Task: estimate the r2SCAN result for monoclinic magnesium chromium sulfide (Mg5CrS6) (C2/m, monoclinic).
Answer: band gap pressure coefficient -12.3 meV/GPa, calculated bandgap volume deformation potential α_V 0.99 eV, calculated direct band gap deformation potential ∂E_g,dir/∂ln V 0.94 eV, logarithmic derivative of the magnetic moment with respect to volume 0.09 and hydrostatic bulk modulus 80.6 GPa

Q: What does r²SCAN+rVV10 give for La3BiN (Pm-3m)?
A: The ⟨ε_2^inter⟩ (800–2500 nm) is 20.

Q: What does r²SCAN+rVV10 give for rhombohedral Mg7SBr12 (R-3, rhombohedral)?
A: The electron effective mass m* is 0.31 m₀.

Q: What does r2SCAN give for tetragonal Y-Pd-Ag compound Y3PdAg2 (P4/mmm, tetragonal)?
A: The 400–700 nm absorption cross section per volume of a sphere in water in the small-particle limit is 35 μm²/μm³ and the 700–1350 nm absorption cross section per volume of a sphere in water in the small-particle limit is 7.2 μm²/μm³.